Simulation summary

We ran PET-OMat-S (machine-learned potential) on a neutral C interstitial (C(i)) in Ag1 Mg2 Y1 in F-43m, #216 (32-atom cell, from the pure elements) and found that its energy of formation is 1.14 eV.
We ran N12 on Sn substituting for Sb (Sn(Sb)) in Sb2 Sr2 Zn1 in Ibam, #72 (1 in 12) (remark: doubtful: it includes the strain energy of another functional's geometry) and found that its ΔE_sub is 1.13 eV.
When Cl1 Ta1 Te4 in C2/c, #15 is calculated with r2SCAN+D3(BJ), the hole conductivity effective mass (directional harmonic mean) is 0.598 mₑ.
When Se4 Sn5 in P21/c, #14 is calculated with HSE06 hybrid DFT, the computed HOMO-LUMO energy gap ΔEHL is 0.000 eV.
We ran r2SCAN meta-GGA on a neutral In vacancy defect (v(In)) (site 1 of 2) in ordered YIn1.5Al1.5N4 in P-4, #81 (32-atom cell) and found that its total magnetization of the cell is 1 μ_B and its largest on-site spin moment is 0.391 μ_B.
When the (0001) surface of TiIr3 in P63/mmc (8.8 Å film) is calculated with SG4, the E_vac − EF is 4.91 eV.
We ran HSE06 hybrid DFT on a Co3 Ni2 Pt1(11-20) slab in P3m1, #156 (5.1 Å film) (remark: doubtful: the run may have ended in a false, metastable or unconverged electronic or spin state) and found that its E_vac − EF is 4.34 eV.
We ran mTASK on Sr2ZrO4 in Pbam and found that its computed band gap Eg is 5.60 eV.
When Fe substituting for Ni (Fe(Ni)) (5-fold site) in As4 Co1 Ni3 Y2 in C222, #21 (1 in 9) is calculated with r2SCAN meta-GGA (remark: doubtful), the near-Fermi-level density of states (DOS, window half-width ≈ 0.4 eV) is 0.360 states/eV per atom, the spin polarization around the Fermi energy is 2.24 %, the total magnetization of the cell is 3.547 μ_B and the largest on-site spin moment is 1.409 μ_B.
When Ga2 Ir4 Mg1 Sc1 in P4/mmm, #123 is calculated with HSE03, the single-crystal elastic constant C33 is 342.6 GPa, the single-crystal elastic constant C44 is 121.8 GPa and the ν_VRH is 0.274.
We ran DFT (PBEsol) on Al substituting for Mn (Al(Mn)) in Ga4 Mn1 in Im-3m, #229 (1 in 8) (remark: doubtful) and found that its total magnetization of the cell is 0.803 μ_B.
When O substituting for Br (O(Br)) in a sheet of Br1 Rh1 Te1 (1 in 12) is calculated with HSE06 hybrid DFT (remark: doubtful), the VBM depth below vacuum is 6.14 eV.
When Ba substituting for Cs in CsGdS2 in R-3m (1 in 7) is calculated with DFT (PBEsol), the length of lattice vector a is 4.086 Å, the c lattice constant is 23.24 Å, the mean distance between the dopant and its 6 nearest neighbours is 3.265 Å and the volumetric strain based on volume per atom is -2.024 %.
When La1 Pd1 Si2 in Cmcm, #63 is calculated with rev-vdW-DF2 (remark: doubtful: it includes the strain energy of another functional's geometry), the ΔEf is -0.83 eV atom⁻¹.
When a Fe7 Ga3(110) slab in C2/m, #12 (10.5 Å film) is calculated with r2SCAN+rVV10 (remark: doubtful: it includes the strain energy of another functional's geometry), the surface energy σ is 2.48 J/m^2.
When the (10-11) surface of Ta6Mo in R-3 (8.2 Å film) is calculated with DFT (PBEsol), the surface energy σ is 3.04 J/m^2.
When a pyroxene-type BiGaO3(001) slab (14.9 Å film) is calculated with vdW-DF, the VBM depth below vacuum is 4.79 eV.
We ran DFT (PBEsol) on NaLi2Lu3Rh3Sb3 in Imm2 and found that its bulk modulus B is 107 GPa.
When Na4La2TcReN8 in C2 is calculated with DFT (PBEsol), the V/N is 17.3 Å^3/atom.
When BaIr2GaSn in P4/nmm is calculated with r2SCAN meta-GGA, the near-Fermi-level density of states (DOS, window half-width ≈ 0.2 eV) is 0.407 states/eV per atom.
We ran r2SCAN meta-GGA on Cd substituting for Si in fluorite-type CoSi2 in Fm-3m (6.25% Cd) and found that its near-Fermi-level density of states (DOS, window half-width ≈ 0.4 eV) is 0.409 states/eV per atom.
We ran r2SCAN meta-GGA on a neutral La self-interstitial (La(i)) in Ir1 La6 Te2 in P31m, #157 (27-atom cell, from the pure elements) and found that its energy of formation is 2.20 eV.
When Ga2 Ge1 O4 in Ama2, #40 is calculated with DFT-LDA, the computed max. energy gap near EF is 3.267 eV and the computed HOMO-LUMO energy gap ΔEHL is 3.267 eV.
We ran SevenNet-0 (machine-learned potential) on a Cr1 Fe1 Si1(110) slab in F-43m, #216 (5.6 Å film) and found that its surface energy σ is 1.85 J/m^2.